formula  system  theory  remark  core-level Cu 2p3/2 binding energy (from the Fermi level, calibrated to one measured line) [eV]  core-level Cu 2p3/2 binding-energy shift (relative to the substrate's own line) [eV]  initial-state part of the Cu 2p3/2 shift (relative to the substrate's own line) [eV]  final-state (screening) part of the Cu 2p3/2 shift (relative to the substrate's own line) [eV]
bare (111)-oriented copper surface  surface Cu atom (bonded to 9 Cu, and to C of the adsorbate; 0.1 Å above the adsorbate-free surface's top heavy atom; one of 3 alike) beside the adsorbed product of the step AlMe2(OiPr) → AlMe(OiPr)* + Me*, coverage 1.14 per nm²  r²SCAN ΔSCF on r²SCAN+rVV10 geometries  its lab check passed, but had no case like this; the product may have lower forms  932.62  -0.18  -0.19  0.01